Simulation summary

W2SeSTe2 (No. 6) was studied in HSE (remark: doubtful: it includes the strain energy of another functional's geometry), where its ΔE_mix vs. R3m WSTe and R3m WSeTe equals -2.759 meV per atom.